Computed values

compound, space group, functional, result
CeO8UY2, "Pmmm, orthorhombic", r2SCAN, nearest neighbours (U–O) 2.16 Å; nearest neighbours (Y–O) 2.31 Å; nearest neighbours (Ce–O) 2.32 Å
Sc2Rh, Fd-3m, r2SCAN, nearest neighbours (Sc–Rh) 2.71 Å
C9H3Cl2NO2S, "C2/c, monoclinic", r²SCAN+rVV10, nearest neighbours (C–H) 1.08 Å; nearest neighbours (C–N) 1.31 Å; nearest neighbours (C–C) 1.36 Å; nearest neighbours (C–O) 1.36 Å; nearest neighbours (C–S) 1.71 Å; nearest neighbours (C–Cl) 1.72 Å
Cl3ISr2, "Amm2, orthorhombic", r²SCAN+rVV10, nearest neighbours (Sr–Cl) 2.87 Å; nearest neighbours (Sr–I) 3.25 Å
elemental selenium (Se), "Pbam, orthorhombic", r²SCAN+rVV10, nearest neighbours (Se–Se) 2.36 Å
Na2GeS3, P21/c, r2SCAN, nearest neighbours (Ge–S) 2.17 Å; nearest neighbours (Na–S) 2.80 Å
Mo6S8Sn Chevrel phase, -, r2SCAN, nearest neighbours (Mo–S) 2.40 Å; nearest neighbours (Sn–S) 2.76 Å
Cu5Ni, "Cmmm, orthorhombic", r2SCAN, nearest neighbours (Ni–Cu) 2.49 Å; nearest neighbours (Cu–Cu) 2.50 Å
S4SnSr2, "P21/m, monoclinic", r²SCAN+rVV10, nearest neighbours (Sn–S) 2.36 Å; nearest neighbours (Sr–S) 2.97 Å
SrMoAsO6, P312, r²SCAN+U, nearest neighbours (As–O) 1.84 Å; nearest neighbours (Mo–O) 1.97 Å; nearest neighbours (Sr–O) 2.56 Å
Ga3Mg3Pt2, "Cmcm, orthorhombic", r2SCAN, nearest neighbours (Pt–Ga) 2.49 Å; nearest neighbours (Mg–Ga) 2.72 Å; nearest neighbours (Mg–Pt) 2.76 Å
C8H5Mn2NO8, "P-1, triclinic", r²SCAN+rVV10, nearest neighbours (H–O) 0.97 Å; nearest neighbours (H–C) 1.08 Å; nearest neighbours (C–O) 1.24 Å; nearest neighbours (N–C) 1.33 Å; nearest neighbours (C–C) 1.39 Å; nearest neighbours (Mn–O) 2.09 Å